Calculated properties

compound; case; theory; remark; result
Me-amd-covered Rh(111); 1.57 nm² cell, Me-amd: N,N'-dimethylacetamidinate; r²SCAN+rVV10//rev-vdW-DF2; "not checked against measurements; the slab's lower magnetic state isn't used"; "adlayer energy of formation normalized per adsorbate, 0.6 adsorbates per nm², reference gases CH4, NH3 and H2 3.26 eV; adlayer energy of formation normalized per adsorbate, 1.3 adsorbates per nm², reference gases CH4, NH3 and H2 3.31 eV; adlayer energy of formation normalized per adsorbate, 1.9 adsorbates per nm², reference gases CH4, NH3 and H2 3.34 eV; adlayer energy of formation normalized per adsorbate, 2.5 adsorbates per nm², reference gases CH4, NH3 and H2 3.38 eV; adlayer energy of formation normalized per adsorbate, 3.2 adsorbates per nm², reference gases CH4, NH3 and H2 3.50 eV; adlayer energy of formation normalized per adsorbate, 3.8 adsorbates per nm², reference gases CH4, NH3 and H2 3.73 eV"
an adlayer of ScCp on Sc/Si-terminated ScSi(010) (axes c < a < b); 1.6 nm² cell; optB88-vdW//rev-vdW-DF2; "not checked against measurements; lies above a mixture of thinner and denser layers in rev-vdW-DF2"; "average formation energy per adsorbed species at 1.3 per square nanometre, referred to solid scandium and the gases CH4 and H2 3.97 eV; average formation energy per adsorbed species at 1.9 per square nanometre, referred to solid scandium and the gases CH4 and H2 3.85 eV"
adlayer of atomic Si on Si-terminated ZrSi2(021) (axes c < a < b); lateral cell area: 0.92 nm²; RPBE//rev-vdW-DF2; not checked against measurements; "adlayer formation energy per adsorbate at 1.1/nm², with gaseous SiH4 and H2 as reference states -0.23 eV; adlayer formation energy per adsorbate at 6.6/nm², with gaseous SiH4 and H2 as reference states -0.17 eV; adlayer formation energy per adsorbate at 10.9/nm², with gaseous SiH4 and H2 as reference states -0.02 eV; adlayer formation energy per adsorbate at 15.3/nm², with gaseous SiH4 and H2 as reference states 0.05 eV; adlayer formation energy per adsorbate at 16.4/nm², with gaseous SiH4 and H2 as reference states 0.04 eV; adlayer formation energy per adsorbate at 17.5/nm², with gaseous SiH4 and H2 as reference states 0.17 eV"
adsorbed layer of atomic hydrogen on MoSi2(110) (tetragonal phase, Mo/Si-terminated); lateral cell area: 1.25 nm²; RPBE//rev-vdW-DF2; not checked against measurements; "E_f per adsorbate at 22.4 nm⁻² (average, referenced to H2(g)) 0.04 eV; E_f per adsorbate at 24.0 nm⁻² (average, referenced to H2(g)) 0.12 eV"
Al-terminated Al3Ta(110) with an adlayer of F atoms; lateral cell area: 1.4 nm²; RPBE//rev-vdW-DF2; "not checked against measurements; the surface itself rearranges; at best metastable in rev-vdW-DF2; lies above a mixture of thinner and denser layers in rev-vdW-DF2; may be far too high, as forms that rebuild the surface were set aside"; E_f per adsorbate at 17.2 nm⁻² (average, referenced to F2(g)) -3.87 eV
(CH3)3CN adsorbed on Mo(110); lateral cell area: 1.75 nm²; RPBE//rev-vdW-DF2; not checked against measurements; adlayer energy of formation normalized per adsorbate, 4.0 adsorbates per nm², reference gases CH4, NH3 and H2 3.63 eV
an adlayer of atomic Si on Ru(10-11); 0.93 nm² cell; rev-vdW-DF2; -; "adlayer formation energy per adsorbate at 1.1/nm², with gaseous SiH4 and H2 as reference states -2.08 eV; adlayer formation energy per adsorbate at 4.3/nm², with gaseous SiH4 and H2 as reference states -1.94 eV; adlayer formation energy per adsorbate at 7.6/nm², with gaseous SiH4 and H2 as reference states -1.65 eV; adlayer formation energy per adsorbate at 9.7/nm², with gaseous SiH4 and H2 as reference states -1.48 eV; adlayer formation energy per adsorbate at 11.9/nm², with gaseous SiH4 and H2 as reference states -1.36 eV; adlayer formation energy per adsorbate at 15.1/nm², with gaseous SiH4 and H2 as reference states -1.23 eV"
adlayer of dmap on Cu(111); 1.41 nm² cell, dmap: 1-dimethylamino-2-propoxide; r²SCAN+rVV10//rev-vdW-DF2; "not checked against measurements; the surface itself rearranges; a forced packing, past saturation"; adlayer formation energy per adsorbate at 5.7 nm⁻², from CH4(g), H2O(g), NH3(g) and H2(g) 5.80 eV
CN/RuSi(110), CsCl-type, Ru/Si-terminated surface; lateral cell area: 0.97 nm²; r²SCAN+rVV10//rev-vdW-DF2; "not checked against measurements; the surface itself rearranges"; adlayer energy of formation normalized per adsorbate, 8.2 adsorbates per nm², reference gases CH4, NH3 and H2 3.13 eV
layer of adsorbed SiCl on silicon-terminated TiSi2 (111) with the C54 structure (Strukturbericht); lateral cell area: 1.36 nm²; optB88-vdW//rev-vdW-DF2; "not checked against measurements; the surface itself rearranges"; "adlayer energy of formation normalized per adsorbate, 2.9 adsorbates per nm², reference gases SiH4, HCl and H2 -1.19 eV; adlayer energy of formation normalized per adsorbate, 4.4 adsorbates per nm², reference gases SiH4, HCl and H2 -1.17 eV; adlayer energy of formation normalized per adsorbate, 8.8 adsorbates per nm², reference gases SiH4, HCl and H2 -1.06 eV; adlayer energy of formation normalized per adsorbate, 10.3 adsorbates per nm², reference gases SiH4, HCl and H2 -0.93 eV"
adlayer of EtCp on Ni/Si-terminated NiSi(010) (axes b < a < c); lateral cell area: 1.16 nm²; optB88-vdW//rev-vdW-DF2; not checked against measurements; "adlayer formation energy per adsorbate at 0.9/nm², with gaseous CH4 and H2 as reference states 5.23 eV; adlayer formation energy per adsorbate at 1.7/nm², with gaseous CH4 and H2 as reference states 5.37 eV; adlayer formation energy per adsorbate at 2.6/nm², with gaseous CH4 and H2 as reference states 5.42 eV; adlayer formation energy per adsorbate at 3.5/nm², with gaseous CH4 and H2 as reference states 5.80 eV; adlayer formation energy per adsorbate at 4.3/nm², with gaseous CH4 and H2 as reference states 6.32 eV"
ethylcyclopentadienyl on the Ir(111) surface; lateral cell area: 1.61 nm²; rev-vdW-DF2; not checked against measurements; "adlayer formation energy per adsorbate at 0.6/nm², with gaseous CH4 and H2 as reference states 4.59 eV; adlayer formation energy per adsorbate at 1.2/nm², with gaseous CH4 and H2 as reference states 4.70 eV; adlayer formation energy per adsorbate at 1.9/nm², with gaseous CH4 and H2 as reference states 4.79 eV; adlayer formation energy per adsorbate at 2.5/nm², with gaseous CH4 and H2 as reference states 4.87 eV; adlayer formation energy per adsorbate at 3.1/nm², with gaseous CH4 and H2 as reference states 5.49 eV"
adlayer of Cp on Al-terminated θ-CuAl2(001); lateral cell area: 1.83 nm²; RPBE//rev-vdW-DF2; "not checked against measurements; the surface itself rearranges"; "adlayer formation energy per adsorbate at 4.4/nm², with gaseous CH4 and H2 as reference states 7.07 eV; adlayer formation energy per adsorbate at 4.9/nm², with gaseous CH4 and H2 as reference states 7.36 eV; adlayer formation energy per adsorbate at 5.5/nm², with gaseous CH4 and H2 as reference states 7.64 eV"
Al-terminated Al3Ti(110) with an adlayer of F atoms; lateral cell area: 1.4 nm²; RPBE//rev-vdW-DF2; not checked against measurements; E_f per adsorbate at 0.7 nm⁻² (average, referenced to F2(g)) -3.94 eV
N(CH3)2 adlayer on the Al-terminated RuAl(100) surface; lateral cell area: 1.07 nm²; r²SCAN+rVV10//rev-vdW-DF2; not checked against measurements; adlayer energy of formation normalized per adsorbate, 6.5 adsorbates per nm², reference gases CH4, NH3 and H2 1.92 eV
layer of H adatoms on the Si-terminated TiSi(210) surface (b < c < a setting); lateral cell area: 0.97 nm²; RPBE//rev-vdW-DF2; not checked against measurements; "E_f per adsorbate at 1.0 nm⁻² (average, referenced to H2(g)) -0.08 eV; E_f per adsorbate at 4.1 nm⁻² (average, referenced to H2(g)) -0.06 eV; E_f per adsorbate at 6.2 nm⁻² (average, referenced to H2(g)) 0.00 eV; E_f per adsorbate at 8.2 nm⁻² (average, referenced to H2(g)) 0.00 eV; E_f per adsorbate at 10.3 nm⁻² (average, referenced to H2(g)) 0.01 eV; E_f per adsorbate at 12.3 nm⁻² (average, referenced to H2(g)) 0.01 eV"
an adlayer of Me-amd on Ni(111); 0.85 nm² cell, Me-amd: N,N'-dimethylacetamidinate; RPBE//rev-vdW-DF2; "not checked against measurements; at best metastable in rev-vdW-DF2; a forced packing, past saturation"; adlayer energy of formation normalized per adsorbate, 4.7 adsorbates per nm², reference gases CH4, NH3 and H2 7.67 eV
CH adlayer on the Si-terminated Mo3Si(110) surface; lateral cell area: 1.35 nm²; optB88-vdW//rev-vdW-DF2; not checked against measurements; "adlayer formation energy per adsorbate at 0.7/nm², with gaseous CH4 and H2 as reference states 1.31 eV; adlayer formation energy per adsorbate at 3.0/nm², with gaseous CH4 and H2 as reference states 1.30 eV; adlayer formation energy per adsorbate at 5.9/nm², with gaseous CH4 and H2 as reference states 1.37 eV; adlayer formation energy per adsorbate at 8.9/nm², with gaseous CH4 and H2 as reference states 1.45 eV; adlayer formation energy per adsorbate at 11.8/nm², with gaseous CH4 and H2 as reference states 1.53 eV"
an adlayer of SiH on Si-terminated Mo5Si3(110); 1.01 nm² cell; RPBE//rev-vdW-DF2; not checked against measurements; "adlayer formation energy per adsorbate at 1.0/nm², with gaseous SiH4 and H2 as reference states -0.20 eV; adlayer formation energy per adsorbate at 6.0/nm², with gaseous SiH4 and H2 as reference states -0.21 eV; adlayer formation energy per adsorbate at 8.0/nm², with gaseous SiH4 and H2 as reference states -0.13 eV; adlayer formation energy per adsorbate at 9.9/nm², with gaseous SiH4 and H2 as reference states -0.01 eV; adlayer formation energy per adsorbate at 10.9/nm², with gaseous SiH4 and H2 as reference states 0.03 eV; adlayer formation energy per adsorbate at 11.9/nm², with gaseous SiH4 and H2 as reference states 0.11 eV"
layer of N(CH3)2 adsorbed on the (001) face of beta-Mo2N terminated by both molybdenum and nitrogen; lateral cell area: 1.08 nm²; rev-vdW-DF2; "not checked against measurements; at best metastable in rev-vdW-DF2; a forced packing, past saturation"; adlayer energy of formation normalized per adsorbate, 7.4 adsorbates per nm², reference gases CH4, NH3 and H2 2.28 eV
B adlayer on the Co(0001) surface; lateral cell area: 0.85 nm²; optB88-vdW//rev-vdW-DF2; "not checked against measurements; lies above a mixture of thinner and denser layers in rev-vdW-DF2; may be far too high, as forms that rebuild the surface were set aside"; adlayer formation energy per adsorbate at 12.9/nm², with gaseous BH3 and H2 as reference states -0.94 eV
acetylacetonate (acac) adlayer on Co/Si-terminated CoSi(100); 1.17 nm² cell, acac: acetylacetonate; optB88-vdW//rev-vdW-DF2; not checked against measurements; "adlayer energy of formation normalized per adsorbate, 0.9 adsorbates per nm², reference gases CH4, H2O and H2 3.46 eV; adlayer energy of formation normalized per adsorbate, 1.7 adsorbates per nm², reference gases CH4, H2O and H2 3.40 eV; adlayer energy of formation normalized per adsorbate, 2.6 adsorbates per nm², reference gases CH4, H2O and H2 3.82 eV; adlayer energy of formation normalized per adsorbate, 3.4 adsorbates per nm², reference gases CH4, H2O and H2 4.04 eV; adlayer energy of formation normalized per adsorbate, 4.3 adsorbates per nm², reference gases CH4, H2O and H2 4.35 eV; adlayer energy of formation normalized per adsorbate, 5.1 adsorbates per nm², reference gases CH4, H2O and H2 4.68 eV"
Si-terminated TaSi2(10-12) with an adlayer of Ta atoms; lateral cell area: 1.53 nm²; rev-vdW-DF2; "not checked against measurements; lies above a mixture of thinner and denser layers in rev-vdW-DF2"; adsorbate formation energy averaged over the layer, 2.0 nm⁻², taking Ta(s) as the zero of energy for Ta 0.78 eV
an adlayer of acac on Al/Ni-terminated NiAl(110); 1.64 nm² cell, acac: acetylacetonate; optB88-vdW//rev-vdW-DF2; "not checked against measurements; the surface itself rearranges; at best metastable in rev-vdW-DF2; may be far too high, as forms that rebuild the surface were set aside"; adlayer energy of formation normalized per adsorbate, 4.9 adsorbates per nm², reference gases CH4, H2O and H2 4.69 eV
CN/t-WSi2(112), Si-terminated surface; lateral cell area: 1.24 nm²; rev-vdW-DF2; not checked against measurements; "adlayer energy of formation normalized per adsorbate, 0.8 adsorbates per nm², reference gases CH4, NH3 and H2 2.28 eV; adlayer energy of formation normalized per adsorbate, 3.2 adsorbates per nm², reference gases CH4, NH3 and H2 2.43 eV"
CHC overlayer on HfN(100) with both Hf and N exposed; lateral cell area: 1.03 nm²; RPBE//rev-vdW-DF2; "not checked against measurements; the surface itself rearranges; at best metastable in rev-vdW-DF2; the program warned about an electronic state"; adlayer formation energy per adsorbate at 11.7/nm², with gaseous CH4 and H2 as reference states 4.58 eV
NH2 adsorbed on Pt(111); lateral cell area: 1.29 nm²; rev-vdW-DF2; the surface itself rearranges; adlayer formation energy per adsorbate at 7.8/nm², with gaseous NH3 and H2 as reference states 0.21 eV
Si-terminated NiSi2(111) with an adlayer of Ni atoms; lateral cell area: 1.15 nm²; optB88-vdW//rev-vdW-DF2; "not checked against measurements; the surface itself rearranges"; "adsorbate formation energy averaged over the layer, 13.0 nm⁻², taking Ni(s) as the zero of energy for Ni -0.32 eV; adsorbate formation energy averaged over the layer, 15.6 nm⁻², taking Ni(s) as the zero of energy for Ni -0.32 eV; adsorbate formation energy averaged over the layer, 16.5 nm⁻², taking Ni(s) as the zero of energy for Ni -0.27 eV; adsorbate formation energy averaged over the layer, 18.2 nm⁻², taking Ni(s) as the zero of energy for Ni -0.18 eV"
an adlayer of atomic I on Si-terminated NbSi2(10-12); 1.53 nm² cell; rev-vdW-DF2; not checked against measurements; "E_f per adsorbate at 0.7 nm⁻² (average, referenced to I2(g)) -1.70 eV; E_f per adsorbate at 2.6 nm⁻² (average, referenced to I2(g)) -1.72 eV; E_f per adsorbate at 3.9 nm⁻² (average, referenced to I2(g)) -1.65 eV; E_f per adsorbate at 5.2 nm⁻² (average, referenced to I2(g)) -1.63 eV"
layer of O(ads) on N-terminated ε-TaN(10-11); lateral cell area: 1.12 nm²; optB88-vdW//rev-vdW-DF2; "not checked against measurements; the surface itself rearranges; lies above a mixture of thinner and denser layers in rev-vdW-DF2; may be far too high, as forms that rebuild the surface were set aside"; E_f per adsorbate at 13.4 nm⁻² (average, referenced to O2(g)) -3.35 eV
Si-terminated CoSi2(111) with an adlayer of Co atoms; lateral cell area: 1.12 nm²; RPBE//rev-vdW-DF2; not checked against measurements; "adsorbate formation energy averaged over the layer, 0.9 nm⁻², taking Co(s) as the zero of energy for Co -0.38 eV; adsorbate formation energy averaged over the layer, 2.7 nm⁻², taking Co(s) as the zero of energy for Co -0.24 eV; adsorbate formation energy averaged over the layer, 5.4 nm⁻², taking Co(s) as the zero of energy for Co -0.09 eV; adsorbate formation energy averaged over the layer, 8.1 nm⁻², taking Co(s) as the zero of energy for Co 0.03 eV"